Calculated properties

Q: What does HSE06-D3(BJ) give for the band of the bend of OH bonded to Hf and Si (one mode per cell) at the reacting site after the step O-H* + HfI4 → O-HfI3* + HI on α-cristobalite SiO2(101) with 4.9 single silanols per nm² (1.6 nm² cell) (remark: not checked against measurements; the product may have lower forms)?
A: The IR band intensity per simulation cell (electric field along the surface normal) is 140 km/mol.

Q: What does HSE06 on r2SCAN geometries give for a Ga atom (bonded to 4 O; 3.69 Å from the defect) at an O vacancy with one H 3.2 Å away (charge -1; as H on metal; the missing O was bonded to 1 In, 1 Ga and 2 Zn; the metals nearest to the vacant site are Ga at 1.5 Å, In at 1.9 Å, Zn at 2.2 Å, In at 3.0 Å and In at 3.6 Å) in amorphous In-Ga-Zn-O (In:Ga:Zn = 2:1:2) (remark: such values missed their lab check; a learned potential made the glass; metals trap two of the electrons, and in HSE06 such forms are almost never as stable as charge +1)?
A: The C_Q (e²qQ/h) of ⁷¹Ga is 12.8 MHz.

Task: estimate the DFT-r2SCAN result for a freestanding NW (wire axis ∥ [111], D = 0.43 nm) of cubic HfN (hafnium nitride) [No. 225] (10 atoms per repeat, as Hf5N5) (remark: magnetic here, unlike the bulk, perhaps spuriously; not relaxed again in its lowest spin state; another spin state competes; a lower magnetic state may have been missed).
Answer: Fermi-level density of states D(EF) after broadening (EF lying in the energy gap) 0.0001 states/(eV atom)

Task: estimate the DD-PBE0 on HSE06 geometries result for the Li–Be complex (Li_Ga–Be_Ga) in beta-gallium oxide [No. 12] (charge -2, spin 1/2, on the Ga site with 4 O at a mean 1.84 Å and the Ga site with 6 O at a mean 2.00 Å, about C1 symmetry, nucleus: O with 1 Be at 1.69 Å, 1 Ga at 1.88 Å and 1 Li at 2.26 Å, with the most spin).
Answer: isotropic ¹⁷O hyperfine constant A_iso -55.6 MHz, anisotropic part b of the ¹⁷O hyperfine interaction (A∥ = a_iso + 2b) -133 MHz, electric quadrupole interaction constant eQV_zz/h of O-17 -13.7 MHz and ∫(ρ↑ − ρ↓) dV over the atom's Voronoi cell 0.877 electrons

Task: estimate the BEEF-vdW on rev-vdW-DF2 geometries result for an ordered monolayer of the carboxylic acid C13H23F3O2 (R-COOH → RCOO* + ½ H2, R = 12,12,12-trifluorododecyl) on Cu(100) (clean surface) (3.16 molecules per nm², 1 per cell) (remark: this kind of calculation missed its lab check; such changes were mostly too negative).
Answer: WF shift vs. uncoated substrate -0.03 eV

Task: estimate the r2SCAN+rVV10 result for rs-GaN with 12.5 cation% Mg and 12.5 cation% Ge (stress-free, one quasi-random Ga36Mg6Ge6N48 cell).
Answer: V/N_cation 18.74 Å^3

Q: What does RPBE give for a single Zn adatom at a B step (with a triangular microfacet) of Rh(111) (remark: the same calculation in r2SCAN+rVV10 missed its lab check on barriers)?
A: The upper-terrace surface diffusion activation energy, hop mechanism is 0.087 eV, the barrier to adatom hopping along the ascending step edge, on the lower terrace side is 0.282 eV, the step-descent barrier by hopping, from the upper step edge is 0.299 eV, the ΔEES for the hopping mechanism, ETS(descent) − ETS(terrace) is 0.218 eV, the step-descent barrier by exchange, from the upper step edge is 0.622 eV and the EES (exchange), descent saddle relative to terrace saddle is 0.541 eV.

Task: estimate the LAK on r2SCAN geometries result for an O atom (bonded to 1 Ga and 3 Zn at 1.84 to 2.14 Å) (the lower in coupling of 2 such) in Ga-Zn-O in the amorphous phase (Ga:Zn at. ratio 1:5) (defect-free, quenched sample 3) (remark: such values missed their lab check; a learned potential made the glass; the sign means little, as η is near 1).
Answer: nuclear quadrupole coupling constant C_Q of ¹⁷O -2.25 MHz

Q: What does PBEsol + Boltzmann transport give for orthorhombic InPd2 [No. 62] (remark: the same calculation in r2SCAN missed its lab check)?
A: The ρa(295 K), phonon-limited is 25.4 μΩ·cm, the phonon-limited electrical resistivity along b at 295 K is 10.3 μΩ·cm, the ρph along the c axis at 295 K is 7.16 μΩ·cm and the direction-averaged phonon-limited resistivity at 295 K is 10.9 μΩ·cm.

Q: What does ωB97M-V//ωB97X-D3(BJ) give for gaseous Fe(CO)4(NMe3) (name: tetracarbonyl(trimethylamine)iron)?
A: The Fe 3d component of the MO hosting the attached electron after dissociation of the anion is 51 %, the C 2p component of the MO hosting the attached electron after dissociation of the anion is 26 %, the O 2p component of the MO hosting the attached electron after dissociation of the anion is 17 % and the excess-electron orbital RMS radius, dissociated anion is 1.6 Å.

Task: estimate the DFT-r2SCAN result for a Ga atom (with a share of the trapped electrons; neighbours O at 1.88, 1.92 and 1.95 Å; nearest metal Ga at 2.49 Å; 4.66 Å from the defect) at interstitial H (charge -1; as a hydroxyl; nearest metals Ga at 2.4 Å, Ga at 2.5 Å, Ga at 2.6 Å, Ga at 2.6 Å and Ga at 2.9 Å) in Ga-Zn-O in the amorphous phase (Ga:Zn at. ratio 5:1) (remark: not checked against measurements; a learned potential made the glass; metals trap two of the electrons; includes a lasting rearrangement of the glass; without the cell's charged background, about 0.2 eV higher per unit of positive charge; with the core hole its sign may differ).
Answer: Ga 1s binding energy shift without final-state effects, relative to the Ga average in the defect-free film 0.23 eV and Ga 1s binding energy shift without final-state effects, relative to the same atom in the absence of the defect -0.29 eV

Task: estimate the r2SCAN+rVV10 result for the reaction La* + Cl* + H2(g) → LaH* + HCl(g) at a top La atom (originally bonded to 8 Cl) on LaCl3 (10-10) surface (1.96 nm² cell) (remark: not checked against measurements).
Answer: ligand uptake energy (negative = exothermic) 2.35 eV

Task: estimate the PBEsol ΔSCF on r2SCAN+rVV10 geometries result for a surface Hf atom (bonded to 4 O and 2 F, and to O of the adsorbate; 1.0 Å below the adsorbate-free surface's top heavy atom) beside intact adsorbed RuO4 on fluorinated monoclinic HfO2(001), with 7.6 bridging F per nm² (coverage 0.95 per nm²) (remark: its lab check passed, but had no case like this; one of several forms of this termination; the surface is metastable, as it has a lower form; its calibration, in a metal, may not carry over; less sure for a transition metal in a compound).
Answer: Hf 4f7/2 binding energy (referenced to the vacuum level of the adsorbate-free surface, calibrated to one measured line) 22.29 eV

Task: estimate the RPBE on r2SCAN+rVV10 geometries result for a (001) slab of HfO2 in the polar orthorhombic Pca2_1 phase between the VO2 faces of shorted SrVO3(001) electrodes (8 cation planes thick, cubic perovskite SrVO3 strained to fit the film, abrupt single-domain model, polarization counted from cubic fluorite) (remark: not checked against measurements; the electrode is strained by up to 7.2%; an electrode reconstructed; sensitive to spin).
Answer: out-of-plane electric field Ez inside the film (negative if antiparallel to P) 4.8 MV/cm

Q: What does DFT-r2SCAN give for an O atom (of a hydroxyl; neighbours Ga at 2.00 Å (which has 5 O), In at 2.22 Å (6 O), In at 2.32 Å (5 O); H at 0.991 Å; 0.99 Å from the defect) at interstitial H (charge +1; as a hydroxyl; nearest metals Ga at 2.5 Å, Ga at 2.6 Å, In at 2.8 Å, Ga at 2.8 Å and In at 2.9 Å) in In-Ga-O in the amorphous phase (In:Ga at. ratio 1:5) (remark: not checked against measurements; a learned potential made the glass; without the cell's charged background, about 0.2 eV higher per unit of positive charge; with the core hole its sign may differ)?
A: The O 1s binding energy shift without final-state effects, relative to the O average in the defect-free film is 0.60 eV and the O 1s binding energy shift without final-state effects, relative to the same atom in the absence of the defect is 1.49 eV.

Q: What does PBEsol on HSE06 geometries give for an O vacancy (charge +2; 1.7 Å into the amorphous SiO2 from the interface; nearest its centre are H at 0.9 Å, Si at 1.7 Å and O at 2.3 Å) in a stack of SiO2/4H-SiC(11-20) interface (remark: atoms' shifts narrowly missed their lab check; one small model of the interface; a bond of the stack has broken)?
A: The defect-induced Si 2p BE shift in the initial-state approximation (one atom, 1.7 Å from the defect center) is 0.55 eV, the defect-induced O 1s BE shift in the initial-state approximation (one atom, 2.3 Å from the defect center) is 1.22 eV, the defect-induced Si 2p BE shift in the initial-state approximation (one atom, 2.5 Å from the defect center) is 1.90 eV, the defect-induced C 1s BE shift in the initial-state approximation (one atom, 2.6 Å from the defect center) is 1.61 eV, the defect-induced O 1s BE shift in the initial-state approximation (one atom, 2.6 Å from the defect center) is 1.37 eV and the defect-induced O 1s BE shift in the initial-state approximation (one atom, 2.7 Å from the defect center) is 1.36 eV.

Task: estimate the result of a mean-field microkinetic model on r2SCAN+rVV10//rev-vdW-DF2 (worse than guessing on published processes) for RuAl-on-RuAl(110) atomic layer deposition (thermal, RuCl4 → AlH3(N(CH3)3), Al/Ru-terminated substrate) (doses: 10 Pa for 2 s then 100 Pa for 10 s, with 5 s purges) (remark: this model missed its lab check; growth from the precursor alone may be false; some by-products' volatility is assumed; the precursor may be bound too weakly, as this method favours another spin; the slab's lower magnetic state isn't used; the cycles deposit an excess of the co-reactant's metal, off the film's composition, with solid C favoured; the amount may depend on the film's assumed reach; the co-reactant alone keeps depositing its own metal; the outcome rests on a by-product's vapour pressure, which is very unsure).
Answer: net per-cycle Al growth at 400 °C 1.1e+07 atoms/nm² and net per-cycle Ru growth at 400 °C 23 atoms/nm²

Task: estimate the r2SCAN+rVV10 result for a top Sn atom (originally bonded to 6 F) carrying 1 Br (the surface has 1 F fewer) on SnF4 (001) surface (1.65 nm² cell).
Answer: Bader charge on Sn 2.61 e, outward atomic displacement of Sn 0.10 Å, shortest bond length between the Sn atom and the surface 2.05 Å and remaining surface coordination of the Sn atom, ligands excluded 4

Task: estimate the DFT-HSE06 result for the Ca–Be complex (Ca_Al–Be_Al) in wurtzite aluminum nitride [No. 186] (charge -1, spin 1/2, about C1 symmetry, nucleus: Al with 4 N at 1.86 to 1.90 Å, 1.9 Å from the atom with the most spin) (remark: the isotropic part lacks core polarization).
Answer: a_iso(²⁷Al) -27.5 MHz and ²⁷Al anisotropic hyperfine constant b (A∥ = a + 2b) 0.72 MHz

Q: What does RPBE-D3(0) on r2SCAN+rVV10 geometries give for one Xe atom on free-standing monolayer h-BN with a 13-atom hole (the three rings about one B) whose 9 rim atoms each carry one H (remark: r2SCAN+rVV10 missed its lab check on the few such cases measured; partly strain, at r2SCAN+rVV10's lattice constant; only a gas that has settled in a well meets a barrier)?
A: The ETS − E_sheet − E_gas for permeation is -0.143 eV.

Q: What does PBEsol (partly with r2SCAN force constants) + T-matrix and Boltzmann transport give for interstitial Fe in wurtzite GaN [P63mc] (charge +1, 3 unpaired electrons, no free-carrier scattering, 1e20 defects/cm³, averaged over directions) (remark: the same calculation in r2SCAN missed its lab check on dopants that give free carriers; the defect's scattering is probably a little low; leaves out scattering by the defect's spin or reorientation)?
A: The lattice thermal conductivity at 300 K with defect scattering from force-constant changes only (defect mass neglected) is 87.1 W/(m K).

Q: What does r2SCAN with semicore states give for an O atom (bonded to 2 In and 1 Ga at 1.85 to 2.14 Å) in amorphous In-Ga-Zn-O (In:Ga:Zn = 3:1:1) (defect-free, quenched sample 5) (remark: such values missed their lab check; a learned potential made the glass)?
A: The nuclear quadrupole coupling constant C_Q of ¹⁷O is 5.14 MHz.

Task: estimate the DFT-HSE06 result for Nb on Zr's site next to interstitial O in monoclinic ZrO2 [P21/c] (charge -2, spin 1/2, about C1 symmetry, nucleus: Nb with 8 O at 2.04 to 2.39 Å, part of the defect and with the most spin) (remark: transition-metal guests' couplings missed their lab check; much of the isotropic part may be the PAW potential's error; the PAW potential put a test molecule's isotropic part far off; the orbital term is left out, and may be large).
Answer: ⁹³Nb Fermi contact hyperfine coupling a_iso -249 MHz

Q: What does RPBE on r2SCAN geometries give for Ir_i diffusion in hexagonal Ti3SiC2 (titanium silicon carbide) [No. 194] (remark: not checked against measurements)?
A: The in-plane migration barrier, (001) plane is 0.52 eV, the upper-bound activation energy for migration in three dimensions is 9.05 eV and the formation energy of the highest transition state for Ir migration, referenced to bulk Ir is 0.70 eV.